Ti3NbIn (Cmcm) by DFT (r2SCAN) → mean Ti Bader volume 14.1 Å3, mean Nb Bader volume 23.0 Å3, mean In Bader volume 26.7 Å3
triclinic Zn₂Ga₅Al₂ (P-1, No. 2) by DFT (r2SCAN) → mean Zn Bader volume 17.0 Å3, mean Ga Bader volume 19.3 Å3, mean Al Bader volume 13.2 Å3
Ag2CuAlO4 (P2/m) by r2SCAN+U → mean Ag Bader volume 16.9 Å3, mean Cu Bader volume 7.8 Å3, mean Al Bader volume 3.2 Å3, mean O Bader volume 11.5 Å3
cubic SrAu₄Sn₁₂ (Im-3, No. 204) by DFT (r2SCAN) → mean Sr Bader volume 22.0 Å3, mean Au Bader volume 26.3 Å3, mean Sn Bader volume 26.8 Å3
monoclinic PdSn₄As₂ (C2/m, No. 12) by r2SCAN+rVV10 → mean Pd Bader volume 22.1 Å3, mean Sn Bader volume 24.6 Å3, mean As Bader volume 27.8 Å3
tetragonal SrSn₈ (I4/mmm, No. 139) by DFT (r2SCAN) → mean Sr Bader volume 21.1 Å3, mean Sn Bader volume 29.6 Å3
rhombohedral Y₂ScAlS₆ (R3, No. 146) by DFT (r2SCAN) → mean Y Bader volume 14.9 Å3, mean Sc Bader volume 10.2 Å3, mean Al Bader volume 4.9 Å3, mean S Bader volume 28.9 Å3
Mg6Cu16Si7-type Nb₆Ni₁₆Ge₇ by DFT (r2SCAN) → mean Nb Bader volume 14.8 Å3, mean Ni Bader volume 11.7 Å3, mean Ge Bader volume 13.0 Å3
orthorhombic CaRhPt (Imma, No. 74) by DFT (r2SCAN) → mean Ca Bader volume 12.7 Å3, mean Rh Bader volume 19.6 Å3, mean Pt Bader volume 21.9 Å3
triclinic KHg₂InBr₈ (P-1, No. 2) by r2SCAN+rVV10 → mean K Bader volume 22.5 Å3, mean Hg Bader volume 23.9 Å3, mean In Bader volume 15.2 Å3, mean Br Bader volume 37.4 Å3
Fe10O11F9 (Pm) by r2SCAN+U → mean Fe Bader volume 7.6 Å3, mean O Bader volume 12.9 Å3, mean F Bader volume 12.3 Å3
CeCr2B6 (Immm) by DFT (r2SCAN) → mean Ce Bader volume 16.6 Å3, mean Cr Bader volume 8.6 Å3, mean B Bader volume 8.2 Å3
orthorhombic TlCeZnSe₃ (Cmcm, No. 63) by r2SCAN+rVV10 → mean Tl Bader volume 30.9 Å3, mean Ce Bader volume 20.8 Å3, mean Zn Bader volume 14.3 Å3, mean Se Bader volume 34.4 Å3
rhombohedral Ta₃Nb₂Mo₂ (R-3m, No. 166) by DFT (r2SCAN) → mean Ta Bader volume 17.5 Å3, mean Nb Bader volume 15.7 Å3, mean Mo Bader volume 18.5 Å3
hexagonal Ba₃MnTi₂O₉ (P6₃mc, No. 186) by r2SCAN+U → mean Ba Bader volume 21.1 Å3, mean Mn Bader volume 6.8 Å3, mean Ti Bader volume 6.9 Å3, mean O Bader volume 12.4 Å3
Au2Sn2Sb (Cc) by r2SCAN+rVV10 → mean Au Bader volume 24.7 Å3, mean Sn Bader volume 23.8 Å3, mean Sb Bader volume 26.4 Å3
hexagonal barium diiodide (BaI₂) (P-62m, No. 189) by r2SCAN+rVV10 → mean Ba Bader volume 28.7 Å3, mean I Bader volume 47.8 Å3
orthorhombic La₂Pd₂Ge (Immm, No. 71) by DFT (r2SCAN) → mean La Bader volume 22.2 Å3, mean Pd Bader volume 22.1 Å3, mean Ge Bader volume 25.1 Å3
monoclinic ScCuZn₁₁ (C2/m, No. 12) by DFT (r2SCAN) → mean Sc Bader volume 12.5 Å3, mean Cu Bader volume 13.5 Å3, mean Zn Bader volume 14.7 Å3
BaLa3Mg4 (Pmmm) by DFT (r2SCAN) → mean Ba Bader volume 33.3 Å3, mean La Bader volume 34.0 Å3, mean Mg Bader volume 33.5 Å3
trigonal CuZnSb₂ (P-3m1, No. 164) by DFT (r2SCAN) → mean Cu Bader volume 14.0 Å3, mean Zn Bader volume 14.8 Å3, mean Sb Bader volume 27.1 Å3
SrMgAu2Al2 (P-3m1) by DFT (r2SCAN) → mean Sr Bader volume 20.5 Å3, mean Mg Bader volume 5.9 Å3, mean Au Bader volume 38.4 Å3, mean Al Bader volume 13.5 Å3
Hf2Zr3Zn (P4/mmm) by DFT (r2SCAN) → mean Hf Bader volume 23.7 Å3, mean Zr Bader volume 19.8 Å3, mean Zn Bader volume 21.0 Å3
tetragonal LaCu₂InSi (P4/nmm, No. 129) by DFT (r2SCAN) → mean La Bader volume 21.8 Å3, mean Cu Bader volume 16.2 Å3, mean In Bader volume 22.4 Å3, mean Si Bader volume 18.8 Å3
FeAl2Br8 (C2/m) by r2SCAN+U+rVV10 → mean Fe Bader volume 12.0 Å3, mean Al Bader volume 5.3 Å3, mean Br Bader volume 38.3 Å3
monoclinic Yb₃Re₂O₁₀ (C2/m, No. 12) by DFT (r2SCAN) → mean Yb Bader volume 13.0 Å3, mean Re Bader volume 9.1 Å3, mean O Bader volume 12.3 Å3
orthorhombic Ni₆PdCu₅ (Immm, No. 71) by DFT (r2SCAN) → mean Ni Bader volume 11.0 Å3, mean Pd Bader volume 14.6 Å3, mean Cu Bader volume 10.8 Å3
tetragonal Sr₂MgPt₄Ge₃ (P-4m2, No. 115) by DFT (r2SCAN) → mean Sr Bader volume 17.8 Å3, mean Mg Bader volume 6.1 Å3, mean Pt Bader volume 26.5 Å3, mean Ge Bader volume 17.2 Å3
tetragonal CaCu₂SiSe₄ (I-42m, No. 121) by DFT (r2SCAN) → mean Ca Bader volume 15.6 Å3, mean Cu Bader volume 16.1 Å3, mean Si Bader volume 8.5 Å3, mean Se Bader volume 32.1 Å3
rhombohedral Hf₂ZrZn₉ (R-3m, No. 166) by DFT (r2SCAN) → mean Hf Bader volume 16.4 Å3, mean Zr Bader volume 17.2 Å3, mean Zn Bader volume 15.3 Å3
tetragonal BaLaRh₂N₂ (P-4m2, No. 115) by DFT (r2SCAN) → mean Ba Bader volume 25.1 Å3, mean La Bader volume 19.9 Å3, mean Rh Bader volume 23.3 Å3, mean N Bader volume 12.3 Å3
Hf2ZrPt4Sb4 (I-42m) by DFT (r2SCAN) → mean Hf Bader volume 14.2 Å3, mean Zr Bader volume 14.4 Å3, mean Pt Bader volume 26.2 Å3, mean Sb Bader volume 26.4 Å3